r2SCAN+U run on MgMo2O4 (space group Fd-3m, No. 227) finished: isochoric specific heat at 298 K = 0.470 J/(g K)
r2SCAN meta-GGA run on Zn8Se7S (space group F-43m, No. 216) finished: isochoric specific heat at 298 K = 0.340 J/(g K)
r2SCAN meta-GGA run on RbNd2CuS4 (space group Cmcm, No. 63) finished: isochoric specific heat at 298 K = 0.331 J/(g K)
r2SCAN meta-GGA run on erbium orthotantalate (space group P2/c, No. 13) finished: isochoric specific heat at 298 K = 0.274 J/(g K)
r2SCAN meta-GGA run on CsC2N5 (space group C2/c) finished: isochoric specific heat at 298 K = 0.510 J/(g K)
r2SCAN+U run on Zn2V3O8 (space group C2/m, No. 12) finished: isochoric specific heat at 298 K = 0.593 J/(g K)
r2SCAN+U run on V2OF5 (space group P1) finished: isochoric specific heat at 298 K = 0.751 J/(g K)
r2SCAN meta-GGA run on Cs2Th(NO3)6 (space group P21/c) finished: isochoric specific heat at 298 K = 0.490 J/(g K)
r2SCAN+U run on NiMnIn2O6 (space group P21/c, No. 14) finished: isochoric specific heat at 298 K = 0.436 J/(g K)
r2SCAN meta-GGA run on AgInSiS4 (space group I-4, No. 82) finished: isochoric specific heat at 298 K = 0.404 J/(g K)
r2SCAN meta-GGA run on SrCuSeF (space group P4/nmm, No. 129) finished: isochoric specific heat at 298 K = 0.379 J/(g K)
r2SCAN meta-GGA run on KTb2CuS4 (space group Cmcm, No. 63) finished: isochoric specific heat at 298 K = 0.339 J/(g K)